According to LAK + Boltzmann transport with a constant relaxation time, TiP-type HfAs (r2SCAN lattice parameters and atomic positions) (remark: the same calculation in r2SCAN missed its lab check on Hall coefficients for a constant mean free path) has an ordinary RH (B ∥ a, B → 0, 295 K) of -19.4 ×10⁻¹⁰ m³/C, an ordinary Hall coefficient R0 in the low-field limit (T = 295 K, H ∥ c, negative for electrons) of -7.57 ×10⁻¹⁰ m³/C and an ordinary Hall coefficient R0 in the weak-field limit at 295 K, averaged over directions (negative for electron-like carriers) of -15.5 ×10⁻¹⁰ m³/C.
At the HSE06 + Boltzmann transport with a constant relaxation time level, Al2CuIr (space group Cmme, orthorhombic) (r2SCAN-relaxed structure, a < c < b) (remark: the same calculation in r2SCAN missed its lab check on Hall coefficients for a constant mean free path; a component's sign depends on the scattering that is assumed; so anisotropic that a polycrystal's value can lie far from the mean) shows an ordinary RH (B ∥ a, B → 0, 295 K) of 99.5 ×10⁻¹⁰ m³/C, a weak-field ordinary Hall coefficient at 295 K with the magnetic field along the b axis of 44.7 ×10⁻¹⁰ m³/C, an ordinary Hall coefficient R0 in the low-field limit (T = 295 K, H ∥ c, negative for electrons) of 44.8 ×10⁻¹⁰ m³/C and an ordinary Hall coefficient R0 in the weak-field limit at 295 K, averaged over directions (negative for electron-like carriers) of 63.0 ×10⁻¹⁰ m³/C.
At the r2SCAN + Boltzmann transport with a constant mean free path level, Ir3La7 (space group P63mc, hexagonal) (r2SCAN lattice parameters and atomic positions) (remark: this method missed its lab check) shows an ordinary RH (B ∥ a, B → 0, 295 K) of 5.04 ×10⁻¹⁰ m³/C, an ordinary Hall coefficient R0 in the low-field limit (T = 295 K, H ∥ c, negative for electrons) of 4.09 ×10⁻¹⁰ m³/C and an ordinary Hall coefficient R0 in the weak-field limit at 295 K, averaged over directions (negative for electron-like carriers) of 4.72 ×10⁻¹⁰ m³/C.
At the HSE06 + Boltzmann transport with a constant mean free path level, AlB2-type MgB2 (space group P6/mmm) (r2SCAN structure) (remark: the same calculation in r2SCAN missed its lab check) shows an ordinary RH (B ∥ a, B → 0, 295 K) of -0.015 ×10⁻¹⁰ m³/C, an ordinary Hall coefficient R0 in the low-field limit (T = 295 K, H ∥ c, negative for electrons) of 3.31 ×10⁻¹⁰ m³/C and an ordinary Hall coefficient R0 in the weak-field limit at 295 K, averaged over directions (negative for electron-like carriers) of 1.09 ×10⁻¹⁰ m³/C.
According to r2SCAN + Boltzmann transport with a constant mean free path, YPdAl (space group Pnma) (r2SCAN structure, axes b < a < c) (remark: this method missed its lab check; a component's sign depends on the scattering that is assumed; the bands' parts of the mean Hall coefficient nearly cancel, so unequal scattering could change even its sign) has an ordinary RH (B ∥ a, B → 0, 295 K) of -1.74 ×10⁻¹⁰ m³/C, a weak-field ordinary Hall coefficient at 295 K with the magnetic field along the b axis of -6.24 ×10⁻¹⁰ m³/C, an ordinary Hall coefficient R0 in the low-field limit (T = 295 K, H ∥ c, negative for electrons) of 3.32 ×10⁻¹⁰ m³/C and an ordinary Hall coefficient R0 in the weak-field limit at 295 K, averaged over directions (negative for electron-like carriers) of -1.55 ×10⁻¹⁰ m³/C.
At the PBEsol + Boltzmann transport with a constant relaxation time level, Sn4La3 (space group Cmcm, orthorhombic) (relaxed using the r2SCAN functional, a the shortest axis and c the longest) (remark: the same calculation in r2SCAN missed its lab check on Hall coefficients for a constant mean free path) shows an ordinary RH (B ∥ a, B → 0, 295 K) of 10.7 ×10⁻¹⁰ m³/C, a weak-field ordinary Hall coefficient at 295 K with the magnetic field along the b axis of 14.5 ×10⁻¹⁰ m³/C, an ordinary Hall coefficient R0 in the low-field limit (T = 295 K, H ∥ c, negative for electrons) of 17.5 ×10⁻¹⁰ m³/C and an ordinary Hall coefficient R0 in the weak-field limit at 295 K, averaged over directions (negative for electron-like carriers) of 14.3 ×10⁻¹⁰ m³/C.
At the r2SCAN + SOC + Boltzmann transport with a constant relaxation time level, L12 InMg3 (space group Pm-3m, cubic) (r2SCAN lattice parameters and atomic positions) (remark: the same calculation in r2SCAN missed its lab check on Hall coefficients for a constant mean free path; the mean Hall coefficient's sign depends on the scattering that is assumed) shows a low-field ordinary Hall constant at 295 K (positive if hole-like) of 0.050 ×10⁻¹⁰ m³/C.
At the r2SCAN + Boltzmann transport with a constant mean free path level, molybdenum diphosphide (space group Cmc21, orthorhombic) (r2SCAN-relaxed structure, a < c < b) (remark: this method missed its lab check; a component's sign depends on the scattering that is assumed; so anisotropic that a polycrystal's value can lie far from the mean) shows an ordinary RH (B ∥ a, B → 0, 295 K) of -14.1 ×10⁻¹⁰ m³/C, a weak-field ordinary Hall coefficient at 295 K with the magnetic field along the b axis of 7.49 ×10⁻¹⁰ m³/C, an ordinary Hall coefficient R0 in the low-field limit (T = 295 K, H ∥ c, negative for electrons) of -20.5 ×10⁻¹⁰ m³/C and an ordinary Hall coefficient R0 in the weak-field limit at 295 K, averaged over directions (negative for electron-like carriers) of -9.02 ×10⁻¹⁰ m³/C.
At the RPBE + Boltzmann transport with electron-phonon scattering level, Hf2Ag (space group I4/mmm) (remark: the same calculation in r2SCAN missed its lab check on Hall coefficients for a constant mean free path) shows an ordinary RH (B ∥ a, B → 0, 295 K) of 9.34 ×10⁻¹⁰ m³/C, an ordinary Hall coefficient R0 in the low-field limit (T = 295 K, H ∥ c, negative for electrons) of 3.73 ×10⁻¹⁰ m³/C, an ordinary Hall coefficient R0 in the weak-field limit at 295 K, averaged over directions (negative for electron-like carriers) of 7.47 ×10⁻¹⁰ m³/C and a Hall mobility μH limited by electron-phonon scattering (T = 295 K, from orientationally averaged quantities) of 37 cm²/(V s).
According to HSE06 + Boltzmann transport with a constant relaxation time, Sc2RuIn (space group P4/mmm) (r2SCAN structure) (remark: the same calculation in r2SCAN missed its lab check on Hall coefficients for a constant mean free path) has an ordinary RH (B ∥ a, B → 0, 295 K) of 2.49 ×10⁻¹⁰ m³/C, an ordinary Hall coefficient R0 in the low-field limit (T = 295 K, H ∥ c, negative for electrons) of 6.20 ×10⁻¹⁰ m³/C and an ordinary Hall coefficient R0 in the weak-field limit at 295 K, averaged over directions (negative for electron-like carriers) of 3.72 ×10⁻¹⁰ m³/C.
At the LAK + Boltzmann transport with a constant relaxation time level, PtScSi (space group Pnma, orthorhombic) (r2SCAN-optimized geometry with lattice parameters b < a < c) (remark: the same calculation in r2SCAN missed its lab check on Hall coefficients for a constant mean free path; so anisotropic that a polycrystal's value can lie far from the mean) shows an ordinary RH (B ∥ a, B → 0, 295 K) of 5.74 ×10⁻¹⁰ m³/C, a weak-field ordinary Hall coefficient at 295 K with the magnetic field along the b axis of 1.53 ×10⁻¹⁰ m³/C, an ordinary Hall coefficient R0 in the low-field limit (T = 295 K, H ∥ c, negative for electrons) of 2.74 ×10⁻¹⁰ m³/C and an ordinary Hall coefficient R0 in the weak-field limit at 295 K, averaged over directions (negative for electron-like carriers) of 3.34 ×10⁻¹⁰ m³/C.
According to r2SCAN + SOC + Boltzmann transport with a constant mean free path, Al9Ir2 (space group P21/c, monoclinic) (relaxed using the r2SCAN functional, a the shortest axis and c the longest) (remark: the same calculation in r2SCAN missed its lab check; a component's sign depends on the scattering that is assumed) has an ordinary Hall coefficient R0 in the weak-field limit at 295 K, averaged over directions (negative for electron-like carriers) of 2.12 ×10⁻¹⁰ m³/C.
According to r2SCAN + Boltzmann transport with a constant relaxation time, TiZrAs (space group I4/mmm, tetragonal) (r2SCAN lattice parameters and atomic positions) (remark: this method missed its lab check on Hall coefficients for a constant mean free path; so anisotropic that a polycrystal's value can lie far from the mean) has an ordinary RH (B ∥ a, B → 0, 295 K) of 18.2 ×10⁻¹⁰ m³/C, an ordinary Hall coefficient R0 in the low-field limit (T = 295 K, H ∥ c, negative for electrons) of 1.35 ×10⁻¹⁰ m³/C and an ordinary Hall coefficient R0 in the weak-field limit at 295 K, averaged over directions (negative for electron-like carriers) of 12.6 ×10⁻¹⁰ m³/C.
At the HSE06 + Boltzmann transport with a constant mean free path level, AuHf (space group P4/nmm, tetragonal) (r2SCAN lattice parameters and atomic positions) (remark: the same calculation in r2SCAN missed its lab check; a component's sign depends on the scattering that is assumed) shows an ordinary RH (B ∥ a, B → 0, 295 K) of 0.913 ×10⁻¹⁰ m³/C, an ordinary Hall coefficient R0 in the low-field limit (T = 295 K, H ∥ c, negative for electrons) of 1.31 ×10⁻¹⁰ m³/C and an ordinary Hall coefficient R0 in the weak-field limit at 295 K, averaged over directions (negative for electron-like carriers) of 1.05 ×10⁻¹⁰ m³/C.
According to r2SCAN + SOC + Boltzmann transport with a constant relaxation time, Bi4Cd3Ba2 (space group Cmce, orthorhombic) (r2SCAN-relaxed structure, a < c < b) (remark: the same calculation in r2SCAN missed its lab check on Hall coefficients for a constant mean free path; without dispersion, so weakly bound layers or chains may lie too far apart; the mean Hall coefficient's sign depends on the scattering that is assumed; may not be converged; so anisotropic that a polycrystal's value can lie far from the mean) has an ordinary RH (B ∥ a, B → 0, 295 K) of 21.9 ×10⁻¹⁰ m³/C, a weak-field ordinary Hall coefficient at 295 K with the magnetic field along the b axis of 3.40 ×10⁻¹⁰ m³/C, an ordinary Hall coefficient R0 in the low-field limit (T = 295 K, H ∥ c, negative for electrons) of -5.52 ×10⁻¹⁰ m³/C and an ordinary Hall coefficient R0 in the weak-field limit at 295 K, averaged over directions (negative for electron-like carriers) of 6.60 ×10⁻¹⁰ m³/C.
According to RPBE + Boltzmann transport with electron-phonon scattering, PtHg (space group P4/mmm) (remark: the same calculation in r2SCAN missed its lab check on Hall coefficients for a constant mean free path) has an ordinary RH (B ∥ a, B → 0, 295 K) of -0.826 ×10⁻¹⁰ m³/C, an ordinary Hall coefficient R0 in the low-field limit (T = 295 K, H ∥ c, negative for electrons) of 0.566 ×10⁻¹⁰ m³/C, an ordinary Hall coefficient R0 in the weak-field limit at 295 K, averaged over directions (negative for electron-like carriers) of -0.362 ×10⁻¹⁰ m³/C and a Hall mobility μH limited by electron-phonon scattering (T = 295 K, from orientationally averaged quantities) of 6.5 cm²/(V s).
According to PBEsol + Boltzmann transport with a constant relaxation time, NaSi6 (space group Cmcm, orthorhombic) (relaxed using the r2SCAN functional, a the shortest axis and c the longest) (remark: the same calculation in r2SCAN missed its lab check on Hall coefficients for a constant mean free path; so anisotropic that a polycrystal's value can lie far from the mean) has an ordinary RH (B ∥ a, B → 0, 295 K) of -13.7 ×10⁻¹⁰ m³/C, a weak-field ordinary Hall coefficient at 295 K with the magnetic field along the b axis of -3.28 ×10⁻¹⁰ m³/C, an ordinary Hall coefficient R0 in the low-field limit (T = 295 K, H ∥ c, negative for electrons) of -1.73 ×10⁻¹⁰ m³/C and an ordinary Hall coefficient R0 in the weak-field limit at 295 K, averaged over directions (negative for electron-like carriers) of -6.24 ×10⁻¹⁰ m³/C.
According to r2SCAN + SOC + Boltzmann transport with a constant mean free path, AlZnY (space group P63/mmc, hexagonal) (r2SCAN lattice parameters and atomic positions) (remark: the same calculation in r2SCAN missed its lab check) has an ordinary RH (B ∥ a, B → 0, 295 K) of 2.40 ×10⁻¹⁰ m³/C, an ordinary Hall coefficient R0 in the low-field limit (T = 295 K, H ∥ c, negative for electrons) of 1.04 ×10⁻¹⁰ m³/C and an ordinary Hall coefficient R0 in the weak-field limit at 295 K, averaged over directions (negative for electron-like carriers) of 1.95 ×10⁻¹⁰ m³/C.
At the r2SCAN + SOC + Boltzmann transport with a constant relaxation time level, Sn2Cu2Ca (space group C2/m, monoclinic) (r2SCAN-relaxed structure, b < c < a) (remark: the same calculation in r2SCAN missed its lab check on Hall coefficients for a constant mean free path) shows an ordinary Hall coefficient R0 in the weak-field limit at 295 K, averaged over directions (negative for electron-like carriers) of 1.33 ×10⁻¹⁰ m³/C.
At the r2SCAN + SOC + Boltzmann transport with a constant relaxation time level, Rh7La2 (space group R-3m, rhombohedral) (r2SCAN lattice parameters and atomic positions) (remark: the same calculation in r2SCAN missed its lab check on Hall coefficients for a constant mean free path; so anisotropic that a polycrystal's value can lie far from the mean) shows an ordinary RH (B ∥ a, B → 0, 295 K) of 0.904 ×10⁻¹⁰ m³/C, an ordinary Hall coefficient R0 in the low-field limit (T = 295 K, H ∥ c, negative for electrons) of 1.96 ×10⁻¹⁰ m³/C and an ordinary Hall coefficient R0 in the weak-field limit at 295 K, averaged over directions (negative for electron-like carriers) of 1.25 ×10⁻¹⁰ m³/C.
According to r2SCAN + SOC + Boltzmann transport with a constant relaxation time, BiPd3 (space group Pmma, orthorhombic) (r²SCAN geometry, cell setting with c < b < a) (remark: the same calculation in r2SCAN missed its lab check on Hall coefficients for a constant mean free path; a component's sign depends on the scattering that is assumed) has an ordinary RH (B ∥ a, B → 0, 295 K) of 1.80 ×10⁻¹⁰ m³/C, a weak-field ordinary Hall coefficient at 295 K with the magnetic field along the b axis of -7.63 ×10⁻¹⁰ m³/C, an ordinary Hall coefficient R0 in the low-field limit (T = 295 K, H ∥ c, negative for electrons) of -0.113 ×10⁻¹⁰ m³/C and an ordinary Hall coefficient R0 in the weak-field limit at 295 K, averaged over directions (negative for electron-like carriers) of -1.98 ×10⁻¹⁰ m³/C.
At the PBEsol + Boltzmann transport with a constant mean free path level, LaPdSn (space group P-62m) (r2SCAN structure) (remark: the same calculation in r2SCAN missed its lab check; so anisotropic that a polycrystal's value can lie far from the mean) shows an ordinary RH (B ∥ a, B → 0, 295 K) of 5.43 ×10⁻¹⁰ m³/C, an ordinary Hall coefficient R0 in the low-field limit (T = 295 K, H ∥ c, negative for electrons) of -37.1 ×10⁻¹⁰ m³/C and an ordinary Hall coefficient R0 in the weak-field limit at 295 K, averaged over directions (negative for electron-like carriers) of -8.75 ×10⁻¹⁰ m³/C.
According to LAK + Boltzmann transport with a constant mean free path, Sn2RhCa (space group Cmcm, orthorhombic) (r2SCAN-relaxed structure, a < c < b) (remark: the same calculation in r2SCAN missed its lab check; a component's sign depends on the scattering that is assumed) has an ordinary RH (B ∥ a, B → 0, 295 K) of -0.333 ×10⁻¹⁰ m³/C, a weak-field ordinary Hall coefficient at 295 K with the magnetic field along the b axis of 6.98 ×10⁻¹⁰ m³/C, an ordinary Hall coefficient R0 in the low-field limit (T = 295 K, H ∥ c, negative for electrons) of 2.79 ×10⁻¹⁰ m³/C and an ordinary Hall coefficient R0 in the weak-field limit at 295 K, averaged over directions (negative for electron-like carriers) of 3.15 ×10⁻¹⁰ m³/C.
According to HSE06 + Boltzmann transport with a constant mean free path, Ni2SbTe2 (space group P63/mmc, hexagonal) (r2SCAN lattice parameters and atomic positions) (remark: the same calculation in r2SCAN missed its lab check; without dispersion, so weakly bound layers or chains may lie too far apart; a component's sign depends on the scattering that is assumed; so anisotropic that a polycrystal's value can lie far from the mean) has an ordinary RH (B ∥ a, B → 0, 295 K) of 5.78 ×10⁻¹⁰ m³/C, an ordinary Hall coefficient R0 in the low-field limit (T = 295 K, H ∥ c, negative for electrons) of 7.08 ×10⁻¹⁰ m³/C and an ordinary Hall coefficient R0 in the weak-field limit at 295 K, averaged over directions (negative for electron-like carriers) of 6.21 ×10⁻¹⁰ m³/C.